Relaxed structures from a DFT study of SiH3SiH2 adsorbed on Si-terminated tetragonal MoSi2(112) precovered with 2.4 (CH3)3CN per nm²

They can include metastable forms and reference structures, such as a clean host or a free molecule. Learned potentials proposed many of the starting structures, and made any amorphous part.

A slab (C16H41Mo32N4Si82), relaxed in rev-vdW-DF2 with the first 64 atoms held:
175
Lattice="12.8556 0 0 -0.0108 12.8556 0 0 0 27.5" pbc="T T F"
Si 0.033 0.033 6
Si 6.461 0.033 6
Si 3.244 3.247 6
Si 9.672 3.247 6
Si 0.028 6.461 6
Si 6.456 6.461 6
Si 3.239 9.675 6
Si 9.667 9.675 6
Si 4.03 0.817 6.673
Si 10.458 0.817 6.673
Si 0.814 4.031 6.673
Si 7.242 4.031 6.673
Si 4.025 7.245 6.673
Si 10.453 7.245 6.673
Si 0.808 10.459 6.673
Si 7.236 10.459 6.673
Mo 1.63 1.631 7.321
Mo 8.058 1.631 7.321
Mo 4.841 4.845 7.321
Mo 11.269 4.845 7.321
Mo 1.624 8.059 7.321
Mo 8.052 8.059 7.321
Mo 4.836 11.273 7.321
Mo 11.263 11.273 7.321
Si 5.657 2.445 7.968
Si 12.085 2.445 7.968
Si 2.44 5.659 7.968
Si 8.868 5.659 7.968
Si 5.652 8.873 7.968
Si 12.079 8.873 7.968
Si 2.435 12.087 7.968
Si 8.863 12.087 7.968
Si 0.015 0.015 8.641
Si 6.443 0.015 8.641
Si 3.226 3.229 8.641
Si 9.654 3.229 8.641
Si 0.01 6.443 8.641
Si 6.438 6.443 8.641
Si 3.221 9.657 8.641
Si 9.649 9.657 8.641
Mo 4.042 0.829 9.289
Mo 10.47 0.829 9.289
Mo 0.826 4.043 9.289
Mo 7.253 4.043 9.289
Mo 4.037 7.257 9.289
Mo 10.465 7.257 9.289
Mo 0.82 10.471 9.289
Mo 7.248 10.471 9.289
Si 1.642 1.643 9.937
Si 8.069 1.643 9.937
Si 4.853 4.857 9.937
Si 11.281 4.857 9.937
Si 1.636 8.071 9.937
Si 8.064 8.071 9.937
Si 4.847 11.285 9.937
Si 11.275 11.285 9.937
Si 5.639 2.427 10.609
Si 12.066 2.427 10.609
Si 2.422 5.641 10.609
Si 8.85 5.641 10.609
Si 5.633 8.855 10.609
Si 12.061 8.855 10.609
Si 2.417 12.069 10.609
Si 8.845 12.069 10.609
Mo 0.02 0.015 11.314
Mo 6.45 0.017 11.29
Mo 3.231 3.234 11.287
Mo 9.654 3.235 11.284
Mo 0.016 6.445 11.292
Mo 6.446 6.446 11.284
Mo 3.229 9.657 11.276
Mo 9.655 9.662 11.29
Si 4.026 0.805 11.842
Si 10.456 0.812 11.887
Si 0.81 4.037 11.883
Si 7.24 4.042 11.889
Si 4.02 7.226 11.856
Si 10.447 7.227 11.854
Si 0.804 10.471 11.869
Si 7.238 10.472 11.874
Si 1.624 1.59 12.639
Si 8.063 1.596 12.644
Si 1.623 8.013 12.624
Si 8.053 8.022 12.63
Si 4.796 4.836 12.693
Si 11.228 4.836 12.707
Si 4.801 11.26 12.67
Si 11.226 11.274 12.705
Mo 5.63 8.848 13.149
Mo 5.639 2.43 13.161
Mo 12.071 2.429 13.153
Mo 2.405 5.622 13.193
Mo 8.832 5.633 13.201
Mo 12.058 8.849 13.159
Mo 2.427 12.038 13.182
Mo 8.835 12.07 13.217
Si 6.285 0.086 13.833
Si 6.24 6.497 13.833
Si 12.691 0.081 13.918
Si 3.241 3.225 13.898
Si 9.699 3.198 13.88
Si 12.68 6.507 13.858
Si 3.259 9.643 13.87
Si 9.691 9.676 13.901
Si 3.942 0.859 14.324
Si 0.935 10.191 14.332
Si 7.344 10.204 14.336
Si 0.901 3.797 14.373
Si 7.361 3.793 14.395
Si 3.937 7.27 14.37
Si 10.351 7.29 14.359
Si 10.412 0.8 14.573
N 7.283 5.548 14.943
N 0.946 11.916 14.933
N 7.265 11.926 14.934
N 0.876 5.537 14.95
H 8.146 1.284 16.185
H 0.952 1.389 16.2
H 8.448 7.704 16.229
H 2.235 7.572 16.305
H 0.483 7.927 16.301
H 6.679 7.951 16.274
H 6.39 1.289 16.437
C 0.964 5.805 16.446
C 7.303 5.862 16.434
H 3.197 11.312 16.361
C 1.157 12.08 16.428
C 7.269 12.154 16.433
H 2.612 0.848 16.536
H 5.1 12.086 16.543
H 3.028 5.112 16.56
H 9.394 5.285 16.623
H 5.128 6.002 16.585
H 9.41 11.762 16.624
C 7.328 0.795 16.736
H 11.668 6.099 16.674
C 1.262 7.276 16.728
C 7.508 7.355 16.685
C 1.55 0.664 16.769
Si 10.706 1.698 16.8
H 12.12 2.178 16.836
H 9.923 2.97 16.809
H 5.768 4.353 16.826
H 12.188 4.4 16.835
H 1.992 10.09 16.847
H 5.876 10.501 16.808
H 11.856 12.259 16.754
H 8.381 10.33 16.866
H 12.474 10.603 16.885
C 2.27 11.153 16.928
H 1.821 3.855 16.951
H 8.233 3.991 17.023
C 5.955 5.421 17.023
C 8.456 11.416 17.049
C 5.963 11.582 17.003
C 2.061 4.928 17.052
C 8.424 5.073 17.097
C 12.461 5.44 17.063
C 12.705 11.658 17.111
H 1.399 0.854 17.843
H 7.473 0.96 17.813
H 1.292 7.441 17.816
H 7.561 7.538 17.77
H 2.465 11.37 17.99
H 2.161 5.149 18.125
H 5.949 5.583 18.112
H 8.467 11.57 18.137
H 5.922 11.748 18.091
H 8.487 5.33 18.165
H 12.499 5.558 18.158
H 12.784 11.771 18.202
Si 10.382 0.925 19.019
H 10.583 12.321 19.258
H 9.018 1.26 19.539
H 11.37 1.657 19.879

A slab (C16H41Mo32N4Si82), relaxed in rev-vdW-DF2 with the first 64 atoms held:
175
Lattice="12.8556 0 0 -0.0108 12.8556 0 0 0 27.5" pbc="T T F"
Si 0.033 0.033 6
Si 6.461 0.033 6
Si 3.244 3.247 6
Si 9.672 3.247 6
Si 0.028 6.461 6
Si 6.456 6.461 6
Si 3.239 9.675 6
Si 9.667 9.675 6
Si 4.03 0.817 6.673
Si 10.458 0.817 6.673
Si 0.814 4.031 6.673
Si 7.242 4.031 6.673
Si 4.025 7.245 6.673
Si 10.453 7.245 6.673
Si 0.808 10.459 6.673
Si 7.236 10.459 6.673
Mo 1.63 1.631 7.321
Mo 8.058 1.631 7.321
Mo 4.841 4.845 7.321
Mo 11.269 4.845 7.321
Mo 1.624 8.059 7.321
Mo 8.052 8.059 7.321
Mo 4.836 11.273 7.321
Mo 11.263 11.273 7.321
Si 5.657 2.445 7.968
Si 12.085 2.445 7.968
Si 2.44 5.659 7.968
Si 8.868 5.659 7.968
Si 5.652 8.873 7.968
Si 12.079 8.873 7.968
Si 2.435 12.087 7.968
Si 8.863 12.087 7.968
Si 0.015 0.015 8.641
Si 6.443 0.015 8.641
Si 3.226 3.229 8.641
Si 9.654 3.229 8.641
Si 0.01 6.443 8.641
Si 6.438 6.443 8.641
Si 3.221 9.657 8.641
Si 9.649 9.657 8.641
Mo 4.042 0.829 9.289
Mo 10.47 0.829 9.289
Mo 0.826 4.043 9.289
Mo 7.253 4.043 9.289
Mo 4.037 7.257 9.289
Mo 10.465 7.257 9.289
Mo 0.82 10.471 9.289
Mo 7.248 10.471 9.289
Si 1.642 1.643 9.937
Si 8.069 1.643 9.937
Si 4.853 4.857 9.937
Si 11.281 4.857 9.937
Si 1.636 8.071 9.937
Si 8.064 8.071 9.937
Si 4.847 11.285 9.937
Si 11.275 11.285 9.937
Si 5.639 2.427 10.609
Si 12.066 2.427 10.609
Si 2.422 5.641 10.609
Si 8.85 5.641 10.609
Si 5.633 8.855 10.609
Si 12.061 8.855 10.609
Si 2.417 12.069 10.609
Si 8.845 12.069 10.609
Mo 0.029 0.016 11.312
Mo 6.444 0.025 11.258
Mo 3.219 3.228 11.306
Mo 9.667 3.231 11.289
Mo 0.014 6.442 11.305
Mo 6.437 6.452 11.264
Mo 3.212 9.665 11.284
Mo 9.666 9.663 11.285
Si 4.027 0.815 11.874
Si 10.451 0.823 11.87
Si 0.838 4.002 11.875
Si 7.224 4.033 11.854
Si 4.015 7.245 11.866
Si 10.437 7.259 11.869
Si 0.837 10.44 11.878
Si 7.219 10.461 11.874
Si 11.236 4.806 12.607
Si 11.235 11.231 12.607
Si 1.62 1.601 12.71
Si 8.028 1.62 12.685
Si 4.825 4.845 12.669
Si 1.608 8.027 12.697
Si 8.013 8.058 12.707
Si 4.823 11.278 12.677
Mo 5.641 2.434 13.141
Mo 5.605 8.867 13.127
Mo 8.831 12.053 13.148
Mo 12.061 2.401 13.214
Mo 2.416 5.631 13.179
Mo 8.821 5.63 13.16
Mo 12.062 8.832 13.214
Mo 2.44 12.075 13.232
Si 6.47 0.032 13.822
Si 9.444 3.3 13.841
Si 3.284 9.484 13.843
Si 0.038 0.044 13.926
Si 3.32 3.012 13.898
Si 0.016 6.46 13.914
Si 6.422 6.472 13.855
Si 9.416 9.711 13.855
Si 10.522 0.575 14.332
Si 0.631 4.146 14.33
Si 10.523 7.01 14.328
Si 0.608 10.581 14.335
Si 7.054 4.117 14.373
Si 4.048 7.191 14.387
Si 7.085 10.476 14.431
Si 4.174 0.701 14.584
N 10.469 2.303 14.933
N 2.358 4.147 14.94
N 10.47 8.73 14.939
N 2.322 10.526 14.954
H 4.653 11.265 16.04
H 4.723 3.824 16.24
H 11.773 4.258 16.33
H 4.418 5.575 16.305
C 10.486 2.508 16.438
C 2.612 4.358 16.425
H 10.033 4.636 16.38
H 2.043 6.455 16.362
C 10.479 8.921 16.445
C 2.611 10.603 16.441
H 11.797 10.654 16.376
H 10.062 11.057 16.388
H 4.516 9.55 16.453
H 2.376 12.776 16.549
H 12.499 1.666 16.56
H 8.325 2.826 16.585
H 12.467 8.019 16.556
H 2.312 8.457 16.633
H 8.32 9.279 16.622
H 8.817 1.12 16.71
H 5.92 2.244 16.725
C 4.094 4.598 16.698
H 8.786 7.558 16.685
C 4.117 10.551 16.679
H 6.376 12.777 16.75
Si 5.245 0.908 16.763
H 2.666 2.203 16.776
C 10.809 3.961 16.773
C 10.819 10.368 16.795
H 0.722 5.376 16.881
C 1.807 5.552 16.941
H 0.884 11.866 16.863
H 11.205 0.513 16.965
C 9.097 2.149 16.984
H 1.065 2.947 17.002
H 11.141 6.911 16.978
C 9.083 8.575 16.99
C 1.976 11.867 17.02
C 11.524 1.566 17.056
C 11.494 7.954 17.061
H 0.884 9.438 17.075
C 1.978 9.385 17.12
C 2.142 3.096 17.151
H 4.344 10.774 17.732
H 4.276 4.591 17.785
H 10.868 4.094 17.865
H 10.855 10.496 17.889
H 2.062 5.732 17.997
H 11.642 1.788 18.128
H 9.089 2.234 18.082
H 11.629 8.176 18.131
H 9.091 8.622 18.09
H 2.156 11.91 18.104
H 2.331 3.182 18.231
H 2.277 9.348 18.18
Si 4.498 0.736 19.009
H 3.088 1.147 19.278
H 4.637 12.199 19.539
H 5.38 1.62 19.839

A slab (C16H41Mo32N4Si82), relaxed in rev-vdW-DF2 with the first 64 atoms held:
175
Lattice="12.8556 0 0 -0.0108 12.8556 0 0 0 27.5" pbc="T T F"
Si 0.033 0.033 6
Si 6.461 0.033 6
Si 3.244 3.247 6
Si 9.672 3.247 6
Si 0.028 6.461 6
Si 6.456 6.461 6
Si 3.239 9.675 6
Si 9.667 9.675 6
Si 4.03 0.817 6.673
Si 10.458 0.817 6.673
Si 0.814 4.031 6.673
Si 7.242 4.031 6.673
Si 4.025 7.245 6.673
Si 10.453 7.245 6.673
Si 0.808 10.459 6.673
Si 7.236 10.459 6.673
Mo 1.63 1.631 7.321
Mo 8.058 1.631 7.321
Mo 4.841 4.845 7.321
Mo 11.269 4.845 7.321
Mo 1.624 8.059 7.321
Mo 8.052 8.059 7.321
Mo 4.836 11.273 7.321
Mo 11.263 11.273 7.321
Si 5.657 2.445 7.968
Si 12.085 2.445 7.968
Si 2.44 5.659 7.968
Si 8.868 5.659 7.968
Si 5.652 8.873 7.968
Si 12.079 8.873 7.968
Si 2.435 12.087 7.968
Si 8.863 12.087 7.968
Si 0.015 0.015 8.641
Si 6.443 0.015 8.641
Si 3.226 3.229 8.641
Si 9.654 3.229 8.641
Si 0.01 6.443 8.641
Si 6.438 6.443 8.641
Si 3.221 9.657 8.641
Si 9.649 9.657 8.641
Mo 4.042 0.829 9.289
Mo 10.47 0.829 9.289
Mo 0.826 4.043 9.289
Mo 7.253 4.043 9.289
Mo 4.037 7.257 9.289
Mo 10.465 7.257 9.289
Mo 0.82 10.471 9.289
Mo 7.248 10.471 9.289
Si 1.642 1.643 9.937
Si 8.069 1.643 9.937
Si 4.853 4.857 9.937
Si 11.281 4.857 9.937
Si 1.636 8.071 9.937
Si 8.064 8.071 9.937
Si 4.847 11.285 9.937
Si 11.275 11.285 9.937
Si 5.639 2.427 10.609
Si 12.066 2.427 10.609
Si 2.422 5.641 10.609
Si 8.85 5.641 10.609
Si 5.633 8.855 10.609
Si 12.061 8.855 10.609
Si 2.417 12.069 10.609
Si 8.845 12.069 10.609
Mo 0.015 0.028 11.31
Mo 6.448 0.021 11.287
Mo 3.22 3.231 11.308
Mo 9.665 3.218 11.295
Mo 0.016 6.44 11.279
Mo 6.439 6.452 11.262
Mo 3.226 9.669 11.287
Mo 9.653 9.671 11.285
Si 4.02 7.234 11.845
Si 4.018 0.825 11.884
Si 10.436 0.826 11.873
Si 0.829 4.013 11.864
Si 7.233 4.03 11.86
Si 10.449 7.237 11.88
Si 0.83 10.457 11.881
Si 7.236 10.458 11.881
Si 11.233 4.847 12.641
Si 11.227 11.244 12.605
Si 4.792 11.284 12.645
Si 1.613 1.612 12.713
Si 8.03 1.592 12.691
Si 4.826 4.843 12.671
Si 1.628 8.023 12.686
Si 8.027 8.023 12.678
Mo 5.642 2.438 13.148
Mo 8.823 5.623 13.145
Mo 12.063 8.838 13.148
Mo 5.624 8.862 13.149
Mo 12.057 2.423 13.215
Mo 2.411 5.638 13.167
Mo 2.415 12.075 13.229
Mo 8.826 12.051 13.205
Si 9.459 3.327 13.83
Si 9.711 9.404 13.823
Si 3.28 9.509 13.847
Si 6.431 0.044 13.873
Si 0.032 0.056 13.929
Si 3.308 3.033 13.91
Si 0.001 6.486 13.882
Si 6.412 6.483 13.859
Si 10.542 0.622 14.334
Si 0.617 4.176 14.315
Si 3.988 7.225 14.34
Si 0.558 10.559 14.341
Si 7.018 4.173 14.379
Si 10.489 7.074 14.445
Si 7.015 10.536 14.371
Si 4.074 0.755 14.586
N 10.467 2.348 14.947
N 2.335 4.183 14.935
N 8.754 10.433 14.939
N 2.278 10.514 14.946
H 4.707 4.023 16.177
H 4.51 11.355 16.164
H 10.951 11.389 16.182
H 10.295 4.78 16.256
H 1.941 6.506 16.294
H 11.102 9.622 16.341
C 10.479 2.614 16.445
H 11.968 4.19 16.376
C 2.57 4.432 16.416
H 4.308 5.744 16.361
C 9.046 10.366 16.432
C 2.501 10.558 16.445
H 9.053 8.171 16.492
H 4.463 9.612 16.489
H 8.589 1.517 16.607
H 12.4 1.593 16.646
H 2.379 8.4 16.625
H 2.159 12.714 16.582
H 8.405 3.279 16.657
C 10.943 4.035 16.741
C 4.042 4.727 16.693
C 10.546 10.502 16.696
C 3.998 10.576 16.748
H 8.544 12.458 16.689
H 6.188 0.124 16.83
Si 5.022 1.055 16.798
H 2.647 2.281 16.793
H 5.672 2.402 16.786
H 7.455 8.909 16.791
H 0.703 11.725 16.844
H 0.657 5.421 16.875
C 1.739 5.618 16.907
H 0.813 9.221 16.863
C 9.047 2.444 16.976
H 1.041 3.003 17.011
C 8.537 9.019 16.97
H 7.205 11.338 17.029
C 1.79 11.779 17.028
H 10.994 0.581 17.068
C 11.408 1.602 17.121
C 1.896 9.287 17.055
C 8.291 11.485 17.129
C 2.116 3.173 17.16
H 10.929 4.215 17.827
H 4.241 4.661 17.774
H 10.725 10.609 17.778
H 4.17 10.761 17.819
H 2.01 5.84 17.951
H 9.052 2.42 18.078
H 8.717 8.962 18.055
H 2.061 9.277 18.144
H 1.942 11.813 18.116
H 11.528 1.857 18.185
H 2.301 3.276 18.239
H 8.53 11.503 18.203
Si 4.202 0.84 19.015
H 2.73 0.992 19.213
H 4.573 12.369 19.597
H 4.864 1.896 19.851
